Calculated properties

r²SCAN+rVV10 predicts that SmLi3I6 in C2/m, no. 12 has a density of 4.59 g/cm³ and an energy above competing phases of 19 meV/atom. r2SCAN predicts that Ag3Hg2In in P2/c has a density of 11.77 g/cm³, an energy above competing phases of 54 meV/atom, a cohesive energy of 1.97 eV/atom and a states at Fermi level of 0.28 per eV per atom. r²SCAN+rVV10 predicts that Hf2KSbS6 in C2/m, no. 12 has a density of 4.26 g/cm³, an energy above competing phases of 2 meV/atom and a cohesive energy of 4.99 eV/atom. r2SCAN predicts that LuBiS3 in Pnma has a density of 6.59 g/cm³, an energy above competing phases of 24 meV/atom and a cohesive energy of 4.45 eV/atom. r²SCAN+rVV10 gives TeSeO4 in Pbam, no. 55 a density of 5.08 g/cm³, an energy above competing phases of 26 meV/atom and a cohesive energy of 3.67 eV/atom. Experiment gives TeSeO4 (Cc) a density of 4.927 g/cm³ (X-ray diffraction). r2SCAN predicts that SnAg6 in R-3m, no. 166 has a density of 9.97 g/cm³, an energy above competing phases of 37 meV/atom, a cohesive energy of 2.89 eV/atom and a states at Fermi level of 0.25 per eV per atom. r²SCAN+rVV10 predicts that NbRbTe2 in P63/mmc, no. 194 has a density of 6.18 g/cm³, an energy above competing phases of 72 meV/atom and a cohesive energy of 3.93 eV/atom. r2SCAN predicts that Dy2PCl2 in P-3m1, no. 164 has a density of 5.56 g/cm³, an energy above competing phases of -49 meV/atom and a states at Fermi level of 0.23 per eV per atom. r²SCAN+rVV10 gives Ag2SiTe3 in Cmc21, no. 36 a density of 5.80 g/cm³, an energy above competing phases of 22 meV/atom and a cohesive energy of 3.17 eV/atom. r²SCAN+rVV10 predicts that Bi2Ac in Cmcm, no. 63 has a density of 10.37 g/cm³, an energy above competing phases of 19 meV/atom, a cohesive energy of 3.82 eV/atom and a states at Fermi level of 0.45 per eV per atom. r²SCAN+rVV10 gives Pt4Ge3Sb2Te3 in P-1, no. 2 a density of 10.43 g/cm³, an energy above competing phases of 20 meV/atom, a cohesive energy of 4.64 eV/atom and a states at Fermi level of 0.04 per eV per atom. r2SCAN gives YAlF6 in R-3 a density of 3.26 g/cm³, an energy above competing phases of 42 meV/atom and a cohesive energy of 5.76 eV/atom. r²SCAN+rVV10 predicts that BeAg2SiTe4 in I-4, no. 82 has a density of 5.74 g/cm³, an energy above competing phases of 4 meV/atom and a cohesive energy of 3.31 eV/atom. r²SCAN+U gives CdNiPt2O6 in Cmmm a density of 9.76 g/cm³ and an energy above competing phases of 35 meV/atom. r²SCAN+rVV10 gives Y3Sb2Te3 in I4/mmm, no. 139 a density of 6.21 g/cm³, an energy above competing phases of 36 meV/atom, a cohesive energy of 4.67 eV/atom and a states at Fermi level of 0.16 per eV per atom. r2SCAN predicts that GaNi12Co3 in Im-3m, no. 229 has a density of 9.19 g/cm³, an energy above competing phases of 21 meV/atom, a cohesive energy of 4.61 eV/atom and a states at Fermi level of 0.93 per eV per atom.